Calculated properties

We ran LDA on rhombohedral ordered SnS<sub>1.25</sub>Se<sub>0.75</sub> in R3m (-2.25% strain applied along the [1-100] axis) and found that its average volume per atom is 23.3 A^3/atom.

When tetragonal GeSb<sub>2</sub>Se<sub>4</sub> in I-4m2 is calculated with r2SCAN+SOC (remark: doubtful: it includes the strain energy of another functional's geometry), the formation energy is -0.14 eV atom⁻¹.